DFT-PBE run on Y2C2IBr, ultrathin sheet finished: E_f = -1.09 eV atom⁻¹
DFT-r2SCAN run on Nb2As3P in C2/m, monoclinic (remark: doubtful: it includes the strain energy of another functional's geometry) finished: E_f = -0.65 eV atom⁻¹